monoclinic Tc2NiTlO8 (C2/m, monoclinic) by r²SCAN+U => plasma frequency 0.78 eV, rms Fermi velocity 1.16 ×10⁵ m/s, resistivity times mean free path 101 ×10⁻¹⁶ Ω m², lowest plasma frequency 0.57 eV, highest plasma frequency 1.06 eV, resistivity times mean free path along best axis 58.6 ×10⁻¹⁶ Ω m²
tetragonal Pt2MgSc (P4/mmm, tetragonal) by r2SCAN => plasma frequency 5.74 eV, rms Fermi velocity 8.22 ×10⁵ m/s, resistivity times mean free path 13.2 ×10⁻¹⁶ Ω m², lowest plasma frequency 2.21 eV, highest plasma frequency 6.85 eV, resistivity times mean free path along best axis 9.43 ×10⁻¹⁶ Ω m²
tetragonal Ga2ZnCa5 (I4/mcm, tetragonal) by r2SCAN => plasma frequency 2.32 eV, rms Fermi velocity 3.11 ×10⁵ m/s, resistivity times mean free path 30.3 ×10⁻¹⁶ Ω m², lowest plasma frequency 2.14 eV, highest plasma frequency 2.66 eV, resistivity times mean free path along best axis 25.1 ×10⁻¹⁶ Ω m²
rhombohedral Sn2Rh4Sc (R-3m, rhombohedral) by r2SCAN => plasma frequency 3.41 eV, rms Fermi velocity 5.35 ×10⁵ m/s, resistivity times mean free path 24.4 ×10⁻¹⁶ Ω m², lowest plasma frequency 2.86 eV, highest plasma frequency 3.66 eV, resistivity times mean free path along best axis 21.8 ×10⁻¹⁶ Ω m²
monoclinic Nb2Te3 (P2_1/m, monoclinic) by r2SCAN => plasma frequency 1.51 eV, rms Fermi velocity 2.33 ×10⁵ m/s, resistivity times mean free path 56.0 ×10⁻¹⁶ Ω m², lowest plasma frequency 1.01 eV, highest plasma frequency 1.92 eV, resistivity times mean free path along best axis 36.7 ×10⁻¹⁶ Ω m²
monoclinic Zn5Rh2Ba5 (C2/m, monoclinic) by r2SCAN => plasma frequency 2.69 eV, rms Fermi velocity 3.91 ×10⁵ m/s, resistivity times mean free path 28.9 ×10⁻¹⁶ Ω m², lowest plasma frequency 1.93 eV, highest plasma frequency 3.23 eV, resistivity times mean free path along best axis 21.8 ×10⁻¹⁶ Ω m²
orthorhombic Al3Sr2Ge4 (Cmce, orthorhombic) by r2SCAN => plasma frequency 3.56 eV, rms Fermi velocity 5.67 ×10⁵ m/s, resistivity times mean free path 24.1 ×10⁻¹⁶ Ω m², lowest plasma frequency 2.13 eV, highest plasma frequency 4.48 eV, resistivity times mean free path along best axis 16.9 ×10⁻¹⁶ Ω m²
trigonal RhNi2Te6 (P-31m, trigonal) by r²SCAN+rVV10 => plasma frequency 4.26 eV, rms Fermi velocity 6.60 ×10⁵ m/s, resistivity times mean free path 19.5 ×10⁻¹⁶ Ω m², lowest plasma frequency 3.56 eV, highest plasma frequency 4.57 eV, resistivity times mean free path along best axis 17.4 ×10⁻¹⁶ Ω m²
tetragonal Zn2PtIr (P4/mmm, tetragonal) by r2SCAN => plasma frequency 5.93 eV, rms Fermi velocity 8.09 ×10⁵ m/s, resistivity times mean free path 12.9 ×10⁻¹⁶ Ω m², lowest plasma frequency 5.52 eV, highest plasma frequency 6.12 eV, resistivity times mean free path along best axis 12.3 ×10⁻¹⁶ Ω m²
NiFeTe2 (P-4m2) by r²SCAN+rVV10 => plasma frequency 2.32 eV, rms Fermi velocity 2.46 ×10⁵ m/s, resistivity times mean free path 23.8 ×10⁻¹⁶ Ω m², lowest plasma frequency 1.48 eV, highest plasma frequency 2.65 eV, resistivity times mean free path along best axis 18.6 ×10⁻¹⁶ Ω m²
tetragonal Au2PtMg (I-4m2, tetragonal) by r2SCAN => plasma frequency 6.51 eV, rms Fermi velocity 10.8 ×10⁵ m/s, resistivity times mean free path 12.7 ×10⁻¹⁶ Ω m², lowest plasma frequency 5.76 eV, highest plasma frequency 7.80 eV, resistivity times mean free path along best axis 8.73 ×10⁻¹⁶ Ω m²
tetragonal Pd5TiMg4 (P4/mmm, tetragonal) by r2SCAN => plasma frequency 4.85 eV, rms Fermi velocity 5.90 ×10⁵ m/s, resistivity times mean free path 13.9 ×10⁻¹⁶ Ω m², lowest plasma frequency 4.30 eV, highest plasma frequency 5.80 eV, resistivity times mean free path along best axis 11.6 ×10⁻¹⁶ Ω m²